Formula & Space group & Functional & Bulk modulus B [GPa] \\
\hline
AuMn$_4$S$_8$ & F$\bar{4}$3m & r2SCAN & 66 \\
CuNi$_5$ & P4/mmm & r2SCAN & 209 \\
RuTiBiO$_6$ & P312 & r2SCAN & 149 \\
CuGeP$_2$ & I$\bar{4}$2d & r2SCAN & 93 \\
Rh$_2$MnO$_6$ & P4$_2$/mnm & r2SCAN+U & 248 \\
Mg14MnNiO16 & P4/mmm & r2SCAN+U & 168 \\
AlPd$_4$Y & Cmmm & r2SCAN & 143 \\
Rh$_5$MgScP$_2$ & P4/mmm & r2SCAN & 181 \\
ZnPtSbO6 & P-31c & r2SCAN & 150 \\
Sc$_5$O$_2$ & C2/c & r2SCAN & 102 \\
AlIn$_3$Ag$_4$Sr$_2$ & P$\bar{4}$m2 & r2SCAN & 56 \\
RuSc$_2$Si$_2$ & C2/m & r2SCAN & 129 \\